First-principles data

At the DD-r2SCAN level, Ti on Al's site next to Zr on Al's site in wurtzite AlN (space group P63mc) (in its lowest form at each charge) (remark: not checked against measurements) shows a (+/0) level relative to the valence band maximum of 4.64 eV, a linear pressure coefficient of ε(+1/0) − E_VBM of 6 meV/GPa and a pressure coefficient of the (+1/0) transition level relative to the conduction band, as depth below the CBM of 38 meV/GPa.
According to HISS, Tc_Zr in monoclinic zirconium dioxide (space group P21/c) (spin-polarized, total moment 1 μB at charge state +2 and 2 μB at charge state +1) (remark: this method missed its lab check) has a (2+/+) level relative to the valence band maximum of 1.33 eV and a (2+/+) level's depth below the conduction band minimum of 4.81 eV.
According to HSE06, Ga_Sb in rhombohedral antimony(III) telluride (remark: an unsure finite-size correction; spin-orbit coupling matters here, and is left out; a charge may not be stable; this method missed its lab check) has a (0/-) level relative to the valence band maximum of 0.16 eV and a (-/2-) level relative to the valence band maximum of 0.17 eV.
According to DD-RSH-CAM, Ga on Sn's site in Zn2SnO4 (space group P4122) (remark: the host's gap may be too wide; this method missed its lab check) has a (+/-) level relative to the valence band maximum of 2.03 eV and a (+/-) level's depth below the conduction band minimum of 2.75 eV.
At the r2SCAN level, the (Mn_i + Au_Si) complex in diamond cubic silicon (most stable geometry for each charge state) shows a (0/-) level relative to the valence band maximum of 0.65 eV, a linear pressure coefficient of ε(0/-1) − E_VBM of 3 meV/GPa and a pressure coefficient of the (0/-1) transition level relative to the conduction band, as depth below the CBM of -21 meV/GPa.
At the r2SCAN with HSE06 band edges level, Ni_Mg in ordered Mg0.25Zn0.75Se (space group P-43m) (alloy with ordered site occupancies) (remark: less sure for a partly filled d or f shell; the host's gap may be too narrow; this method missed its lab check) shows a (+/0) level relative to the valence band maximum of 0.49 eV, a (+/0) level's depth below the conduction band minimum of 2.15 eV, a (0/-) level relative to the valence band maximum of 2.04 eV and a (0/-) level's depth below the conduction band minimum of 0.60 eV.
At the DD-RSH-CAM level, C on Se's site in orthorhombic Sb2Se3 (space group Pnma) (on the 4c site with 3 Sb neighbours at a mean 2.87 Å) shows a (4+/2+) level relative to the valence band maximum of 0.45 eV, a (4+/2+) level's depth below the conduction band minimum of 0.93 eV, a (2+/2-) level relative to the valence band maximum of 0.68 eV and a (2+/2-) level's depth below the conduction band minimum of 0.69 eV.
According to HSE06, Pd_Ga in 3C-gallium phosphide (spin-polarized, total moment 3 μB at charge state 0 and 2 μB at charge state -1) (remark: the spin is unsure) has a (0/-) level relative to the valence band maximum of 0.78 eV and a (0/-) level's depth below the conduction band minimum of 1.48 eV.
At the HISS level, the (V_Zn + Sn_Ga) complex in IGZO (space group P2/m) (cation-ordered cell, M = 1 μB at charge +2, M = 0 μB at charge +1) (remark: one charge is never the lowest (negative U); this method missed its lab check) shows a (2+/+) level relative to the valence band maximum of 1.58 eV and a (2+/+) level's depth below the conduction band minimum of 2.47 eV.
At the DD-RSH-CAM level, interstitial F in cubic La2O3 (space group Ia-3) (remark: r2SCAN misplaces the host's 4f levels; a lower state may be missing; the guest may have taken a host atom's site; the host's gap may be too wide; this method missed its lab check) shows a (+/-) level relative to the valence band maximum of 2.18 eV and a (+/-) level's depth below the conduction band minimum of 4.04 eV.
According to HSE06, La on Al's site next to interstitial O in alpha-Al2O3 (space group R-3c) (in its lowest form at each charge) (remark: not checked against measurements) has a (+/0) level relative to the valence band maximum of 1.42 eV, a linear pressure coefficient of ε(+1/0) − E_VBM of -3 meV/GPa and a pressure coefficient of the (+1/0) transition level relative to the conduction band, as depth below the CBM of 54 meV/GPa.
According to r2SCAN+rVV10 with HSE06 band edges, Sn on As's site in Al2SbAs (space group P-4m2) (an ordered alloy) (remark: not converged with the cell's size; spin-orbit coupling matters here, and is left out; a charge may not be stable; this method missed its lab check) has a (+/0) level relative to the valence band maximum of 0.07 eV and a (+/0) level's depth below the conduction band minimum of 1.26 eV.
According to DD-RSH-CAM + a hydrogenic model with r2SCAN's band mass, Au_i in alpha-tin monoxide (space group P4/nmm) (remark: an unsure finite-size correction; a lower state may be missing; spin-orbit coupling matters here, and is left out; less sure for a partly filled d or f shell; the host's gap may be too wide; this method missed its lab check) has a (+/0) level relative to the valence band maximum of 0.55 eV.
At the DD-RSH-CAM level, Re on Al's site in luzonite Ga3AlAs4 (space group P-43m) (an ordered alloy) (remark: spin-orbit coupling matters here, and is left out; less sure for a partly filled d or f shell) shows a (+/0) level relative to the valence band maximum of 0.41 eV, a (+/0) level's depth below the conduction band minimum of 1.48 eV, a (0/-) level relative to the valence band maximum of 1.70 eV and a (0/-) level's depth below the conduction band minimum of 0.19 eV.
At the DD-r2SCAN level, Fe_Si in 4H-silicon carbide (hexagonal Si site, spin moment 3 μB in charge state +1 and 4 μB in charge state 0) (remark: the spin is unsure) shows a (+/0) level relative to the valence band maximum of 0.60 eV and a (+/0) level's depth below the conduction band minimum of 2.90 eV.
According to DD-RSH-CAM, Si on S's site in 1T-HfS2 (space group P-3m1) (remark: a charge may not be stable) has a (-/2-) level relative to the valence band maximum of 1.81 eV and a (-/2-) level's depth below the conduction band minimum of 0.26 eV.
At the HSE06 level, Er_Zr in ordered Hf0.5Zr0.5O2 (space group P-1) (alloy with ordered site occupancies) (remark: a charge may not be stable; the host's gap may be too narrow; not checked against measurements; 4f levels left out) shows a (+/-) level relative to the valence band maximum of 0.86 eV.
According to DD-RSH-CAM, B_Se in ordered ZnSe0.25S0.75 (space group P-43m) (alloy with ordered site occupancies) (remark: an unsure finite-size correction) has a (5+/3+) level relative to the valence band maximum of 0.47 eV and a (5+/3+) level's depth below the conduction band minimum of 3.24 eV.
According to r2SCAN+rVV10 with HSE06 band edges, Re_Ge in ordered GeSe0.25S0.75 (space group P-1) (ordered alloy, Wyckoff 2i, site coordination 2 S + 1 Se, d_avg = 2.48 Å) (remark: spin-orbit coupling matters here, and is left out; less sure for a partly filled d or f shell) has a (+/0) level relative to the valence band maximum of 0.28 eV, a (+/0) level's depth below the conduction band minimum of 1.34 eV, a (0/-) level relative to the valence band maximum of 0.60 eV and a (0/-) level's depth below the conduction band minimum of 1.02 eV.
At the DD-PBE0 on r2SCAN geometries level, an interstitial silver impurity in amorphous hydrogenated carbon (a-C:H, 36% H) (averaged over the lowest-energy site in each cell) (remark: not checked against measurements; the glass is a bond-switching model; charge or spin leaves the guest in some cells; an electronic state is unsure) shows a (+/0) level relative to the valence band maximum of 1.99 eV and a (0/-) level relative to the valence band maximum of 2.82 eV.
According to HSE06, the As adatom defect in free-standing monolayer MoS2 (2H phase) (remark: the same atoms are lower as another defect; such values missed their lab check) has a (+/0) level relative to the valence band maximum of 0.81 eV, a (+/0) level's depth below the conduction band minimum of 1.42 eV and a charge-state transition energy E(+1/0) on the absolute vacuum scale of -5.57 eV.
At the HSE06 level, interstitial Co in Pb2ZrTiO6 (space group R3m) (remark: a lower state may be missing; less sure for a partly filled d or f shell; a charge may not be stable; the carriers may be the host's own; the host's gap is unsure; this method missed its lab check) shows a (0/-) level relative to the valence band maximum of 3.35 eV and a (0/-) level's depth below the conduction band minimum of 0.57 eV.
According to r2SCAN, the (O_C + B_C) complex in carbon (space group Fd-3m) (most stable geometry for each charge state) (remark: the spin is unsure) has a (0/-) level relative to the valence band maximum of 2.83 eV, a linear pressure coefficient of ε(0/-1) − E_VBM of 11 meV/GPa and a pressure coefficient of the (0/-1) transition level relative to the conduction band, as depth below the CBM of -5 meV/GPa.
According to G0W0@r2SCAN + r2SCAN+rVV10 relaxation energies, Sn_Se in ordered Mg0.5Zn0.5Se (space group P-4m2) (alloy with ordered site occupancies) (remark: the host's gap may be too narrow; not converged with the cell's size; not checked against measurements) has a (+/0) level relative to the valence band maximum of 1.62 eV and a (0/-) level relative to the valence band maximum of 2.43 eV.
At the G0W0@r2SCAN + r2SCAN relaxation energies level, Ba_Al in ordered Ga0.75Al0.25P (space group P-43m) (alloy with ordered site occupancies) (remark: not converged with the cell's size; not checked against measurements) shows a (+/0) level relative to the valence band maximum of 0.46 eV and a (0/-) level relative to the valence band maximum of 1.04 eV.
According to HSE06, Pd_Si in hafnium silicate (space group I41/amd) (remark: less sure for a partly filled d or f shell; the host's gap may be too narrow) has a (+/0) level relative to the valence band maximum of 1.10 eV, a (+/0) level's depth below the conduction band minimum of 6.14 eV, a (0/-) level relative to the valence band maximum of 2.34 eV, a (0/-) level's depth below the conduction band minimum of 4.90 eV, a (-/2-) level relative to the valence band maximum of 3.68 eV and a (-/2-) level's depth below the conduction band minimum of 3.56 eV.
According to HSEsol, the (Zn_Sn + F_O) complex in rutile tin dioxide (space group P42/mnm) (most stable geometry for each charge state) (remark: not checked against measurements) has a (0/-) level relative to the valence band maximum of 0.88 eV, a linear pressure coefficient of ε(0/-1) − E_VBM of -3 meV/GPa and a pressure coefficient of the (0/-1) transition level relative to the conduction band, as depth below the CBM of 56 meV/GPa.
According to HSE06, vanadium on Ti's site in free-standing monolayer TiS3 (remark: such values missed their lab check) has a (0/-) level relative to the valence band maximum of 1.20 eV, a (0/-) level's depth below the conduction band minimum of -0.11 eV and a charge-state transition energy E(0/-1) on the absolute vacuum scale of -4.56 eV.
At the G0W0@r2SCAN + r2SCAN relaxation energies level, Au on Al's site in ScAl7N8 (space group Cm) (an ordered alloy, on the 2a site with 4 N neighbours at a mean 1.91 Å) (remark: spin-orbit coupling matters here, and is left out; less sure for a partly filled d or f shell; the host's gap may be too narrow; not converged with the cell's size; not checked against measurements) shows a (-/2-) level relative to the valence band maximum of 2.78 eV.
At the r2SCAN level, C on N's site next to Ge on Si's site in beta-Si3N4 (space group P63/m) (in its lowest form at each charge) (remark: its two charges lie on unlike sites or axes; not checked against measurements) shows a (0/-) level relative to the valence band maximum of 1.50 eV, a linear pressure coefficient of ε(0/-1) − E_VBM of -1 meV/GPa and a pressure coefficient of the (0/-1) transition level relative to the conduction band, as depth below the CBM of 16 meV/GPa.
At the HSE06 level, P_i in zinc-blende indium phosphide (spin-polarized, total moment 1 μB at charge state 0 and 0 μB at charge state -1) shows a (0/-) level relative to the valence band maximum of 1.30 eV and a (0/-) level's depth below the conduction band minimum of 0.05 eV.
At the HSE06 level, Ge_Zr in PZO (space group Pbam) (remark: the host's gap is unsure) shows a (0/2-) level relative to the valence band maximum of 3.22 eV and a (0/2-) level's depth below the conduction band minimum of 0.70 eV.